molybdenum vacancy near the interface of amorphous HfO2 on monolayer MoS2, 3.0 Å into the monolayer MoS2 from interface 1, at a site bonded to 6 S, Fermi level at the VBM of monolayer MoS2, against bcc Mo by HSE06+D3(BJ) (remark: one site in one model; includes a wider rearrangement of the stack; not converged with the cell's size; a hybrid's energy for a metal is a doubtful reference; not checked against measurements) → formation energy (q = +4) 4.09 eV, formation energy (q = +2) 5.01 eV